Simulation summary

AgI(110) [F4̄3m] covered by ZnS(110) [F4̄3m]; r2SCAN+rVV10 with HSE06 band edges; VBO (ZnS − AgI) -0.559 eV; CBO (ZnS − AgI) 0.569 eV